DFT results

Q: What does HSE06 give for tetragonal Zr₂Ti₃MoC₆ [P4/mmm]?
A: The DOS within ~0.4 eV of EF is 0.252 states/eV per atom.

Q: What does r2SCAN give for rhombohedral CsKPtH₂ [R3m]?
A: The ΔEf is -0.37 eV per atom.

Task: estimate the PBEsol result for rhombohedral KGdTe₂ [R-3m] (+1.6% uniaxial strain along [0001], other dimensions held).
Answer: maximum spin magnetic moment on a single atom 6.955 Bohr magnetons, E_strained − E_unstrained 1.218 meV per atom and uniaxial stress (tension positive) 0.693 GPa

Task: estimate the PBEsol result for rhombohedral Sr₂STe [R-3m] (remark: without LO-TO splitting).
Answer: highest optical phonon frequency at Γ 189 cm^-1

Q: What does HSE06 give for AlSb [P42/mnm]?
A: The calculated direct band gap is 1.561 eV.
In the lab, AlSb (zincblende, F-43m) shows a smallest direct gap of 2.3 eV (0 K, at zone centre).

Q: What does PBEsol give for rhombohedral InAl₃AsSb₃ [R3m]?
A: The ΔEf is -0.14 eV per atom.

Task: estimate the PET-OMAD-S+D3(BJ) (machine-learned potential) result for monoclinic ScPSe₃ [P2₁/m].
Answer: ΔEf -0.82 eV per atom

Q: What does HSE06 give for rhombohedral Na₂PbHgCl₆ [R3]?
A: The calculated electronic band gap is 3.34 eV.